Simulation summary

[HSE06 hybrid DFT] MgO₆TeZr (space group P312), +2% biaxial strain in the (11-20) plane: lattice constant a = 5.319 Å, lattice constant c = 4.624 Å, density = 5.061 g/cm³, mean distance to the nearest neighbour = 1.971 Å, shortest distance from Mg to its first shell of neighbours = 2.180 Å, longest distance from Mg to its first shell of neighbours = 2.338 Å
[HSE06 hybrid DFT] WO3 (space group P-421m), +0.75% biaxial strain in the (001) plane (remark: without LO-TO splitting): top optical phonon = 1073 cm⁻¹